MACE-MPA-0 (machine-learned potential) predicts that the (001) surface of Fe2RhCo in Cmcm (8.3 Å film) has a surface energy of 2.09 J/m2. WC predicts that NiAs-type PtSn in P63/mmc, hexagonal has a density of states within about 0.2 eV of the Fermi level of 0.364 states/eV per atom and a mean Fermi velocity of 9.780 10⁵ m/s. PBE+D3(BJ) predicts that a two-dimensional structure of CuSbPCl in P3m1, trigonal (4 ML) (remark: doubtful) has a work function of 6.32 eV. MACE-MPA-0 (machine-learned potential) predicts that the ZnSiS3 (010) surface in Cc, monoclinic (11.1 Å thin film) has a surface energy of 0.37 J/m2. DFT (PBEsol) gives the NiCu5 (010) surface in C2/m, monoclinic (11.3 Å thin film) a surface energy of 1.93 J/m2. PET-OMat-S (machine-learned potential) predicts that the ScAg2 (001) surface in I4/mmm, tetragonal (13.5 Å thin film) has a surface energy of 1.20 J/m2. DFT (r2SCAN) gives AlWRu in P3m1, trigonal a density of states within about 0.4 eV of the Fermi level of 0.649 states/eV per atom. DFT (PBE) predicts that the (100) surface of Na3WMo2O6 in C2/m (10.1 Å film) has a work function of 3.13 eV. SevenNet-0 (machine-learned potential) predicts that a sheet of Sn2SSe in Amm2 (1 layer) (remark: doubtful: it includes the strain energy of another functional's geometry) has an energy of formation of -0.40 eV/atom. DFT (PBE) predicts that the wurtzite CdSe (10-10) surface (7.6 Å thin film) has a theoretical band gap of 1.33 eV. When bulk CdSe (P63mc) is measured, the band gap is 1.7 eV (bulk). PET-MAD-S 1.6 (machine-learned potential) predicts that the AuPdSn2 (11-20) surface in P-3m1, trigonal (6.3 Å thin film) has a surface energy of 0.88 J/m2. DFT (PBE) predicts that a P substitutional on Si (site 1 of 3) in 6H-SiC (5.56% P substitution) has a lattice constant a of 3.090 Å, a lattice constant c of 15.14 Å, a mean distance from the doped site to its 4 nearest neighbours of 1.830 Å and a change in volume per atom of -0.579 %. DFT (PBE) gives the Na4OBr2 (001) surface in I4/mmm, tetragonal (7.3 Å thin film) an ionization energy of 4.26 eV. DFT (PBE) predicts that ScInCd2Al2O8 in Pm (remark: doubtful) has a hole mass (harmonic mean over directions) of 3.393 m_e. DFT (PBE) gives the Mn2NiZn (110) surface in P4/mmm, tetragonal (8.2 Å thin film) (remark: doubtful: it includes the strain energy of another functional's geometry) a surface energy of 1.87 J/m2. DFT (r2SCAN) gives Ni4Al3In in Im-3m, cubic a lattice constant a of 5.874 Å. DFT (PBE) gives Si substituting for Al in Ti4InAlC2 in P-6m2 (1 in 4) a density of states within about 0.4 eV of the Fermi level of 0.346 states/eV per atom. PBE+D3(BJ) predicts that Sb4S3Te2Se in Pm, monoclinic has a hole mass (harmonic mean over directions) of 0.674 m_e and an energy of mixing from Sb4S3Se3 and Sb4S3Te3 in the P21/m structure of 4.394 meV/atom. DFT (PBEsol) gives an In substitutional on Ge (site 2 of 2) in Ge2Sb2Te5 in Cm, monoclinic (on 1 of 8 sublattice sites) a lattice constant a of 13.35 Å, a lattice constant b of 6.051 Å, a lattice constant c of 9.409 Å, a mean distance from the doped site to its 6 nearest neighbours of 3.036 Å and a change in volume per atom of 0.116 %. DFT (PBE) predicts that Sc5InN6 in C2/m, monoclinic has a hole mass (harmonic mean over directions) of 0.491 m_e. DFT (PBE) gives the (10-10) surface of PtAu in R-3m (4.9 Å film) a work function of 5.65 eV. PBE+D3(BJ) gives InSbTe3 in R3m, rhombohedral (remark: doubtful) a density of states within about 0.2 eV of the Fermi level of 0.177 states/eV per atom. PET-OMat-S (machine-learned potential) gives a Bi substitutional on Sn in SnSi2Ge3 in I-4m2, tetragonal (on 1 of 5 sublattice sites) a substitution energy of 0.76 eV. BLYP predicts that the KCu3S2 (100) surface in C2/m, monoclinic (19.8 Å thin film) has an electron affinity of 2.46 eV. DFT (PBE) gives the neutral S self-interstitial in O3-KCrS2 (28-atom simulation cell) a largest shift of a host atom of 0.745 Å. hybrid DFT (HSE06) predicts that Bi3SbTe6 in Pm has a theoretical smallest direct gap of 0.588 eV. r2SCAN+D4 predicts that a C substitutional on N (next to 4 Ga) in Ga3AlN2P2 in Cm, monoclinic (on 1 of 8 sublattice sites) has a theoretical widest gap near the Fermi level of 0.628 eV and a theoretical gap between filled and empty levels of 0.000 eV. revPBE predicts that AlB2-type ScB2 in P6/mmm has a density of states within about 0.4 eV of the Fermi level of 0.298 states/eV per atom. rev-vdW-DF2 gives Hf2ZrSSe5 in Cm, monoclinic a volume of 24.8 Å³/atom. optB88-vdW predicts that the MgPb3 (11-20) surface in P-6m2, hexagonal (7.0 Å thin film) (remark: doubtful) has a density of states within about 0.2 eV of the Fermi level of 0.488 states/eV per atom. DFT (r2SCAN) gives a neutral Al monovacancy (next to 4 As) in Al4PAs2Sb in P3m1, trigonal (32-atom simulation cell) (remark: doubtful: the moment doesn't fit the electron count, so bands are partly filled on this k-mesh) a net spin moment of the cell of 1.112 μB and a largest spin moment on one atom of 0.284 μB. DFT (PBEsol) predicts that a neutral As monovacancy (next to 1 Ga and 3 In) in In2GaAs2Sb in P3m1, trigonal (vs. pure elements, 24 atoms/cell) has a defect formation energy of 2.17 eV.